NiCoMoS4 (P-42m) | r²SCAN+rVV10 | mean atomic volume 19.0 Å³/atom
Y2ZnAs2Se (R3m) | r²SCAN+rVV10 | enthalpy of formation -1.27 eV per atom
Mn5Fe2S8 (Cm) | r2SCAN | D_calc 3.32 g/cc | decomposition energy (negative if stable) 32 meV atom⁻¹ | energy of cohesion 4.17 eV per atom
Co2NiZnGa2(10-13) surface (P-3m1) | r2SCAN | γ_surf 1.81 J m⁻²
WPt (Pmma) | r2SCAN | mean atomic volume 15.2 Å³/atom
Mn3CrO2F4 (Ibca) | r²SCAN+U | D_calc 4.26 g/cc
W2CuSn (Pmm2) | r2SCAN | D_calc 12.75 g/cc | decomposition energy (negative if stable) 84 meV atom⁻¹ | energy of cohesion 5.69 eV per atom | D(EF) 0.40 per eV per atom
Co2Rh (I4/mmm) | r2SCAN | B0 217 GPa
Fe5Rh8Si3 (Pm-3m) | r2SCAN (remark: the magnetic order is undecided) | net magnetic moment μ 1.33 μB/atom
Co3Ni4H3 (R-3m), double counting: fixed, bands: r2scan, kelvin: 600 | r²SCAN+DMFT at 600 K with a fixed double counting | percentage of magnetic-ion-derived states at the poorer edge of the DMFT gap Eg, reported as 0 if Eg is zero or set by a wide band 0.00 %
CaMn4C4(110) surface (I4/m) | r2SCAN | E_vac − EF 1.42 eV
FePd2Ag (P4/mmm) | r2SCAN | computed bandgap 0.00 eV